Crystal, System, Theory, Remark, Result
α-cristobalite SiO₂(101) surface with a single-silanol density of 4.9 nm⁻², "reaction O-Sb(OEt)2* + Te(SiMe3)2 → O-Sb(OEt)(Te(SiMe3))* + SiMe3(OEt) (ligand swap with a co-reactant; following O-H* + Sb(OEt)3 → O-Sb(OEt)2* + EtOH; the grafted Sb is bonded to one O of the surface), 1.63 nm² cell", r2SCAN+rVV10, -, "zero-point vibrational energy (ZPVE) correction to the barrier height, measured from the adsorbed state -0.01 eV; ΔE_ZPE of the TS with respect to the separated reactants -0.02 eV; zero-point energy correction to the adsorption energy before reaction 0.00 eV; change in the reaction energy on including ZPE, for separated reactants going to separated products 0.01 eV"
clean (0001) facet of α-Al₂O₃, "etch step SF6(g) → 3 F (each on 1 Al) + SF3 (near the surface, with no covalent bond to it), where the SF3 is held as a cation (SF6 breaking its S-F bond), 1.37 nm² cell", r2SCAN+rVV10, the saddle may be that of another motion, ΔZPE of activation from the adsorbed state -0.16 eV; ZPVE correction to the saddle-point energy relative to isolated reactants -0.14 eV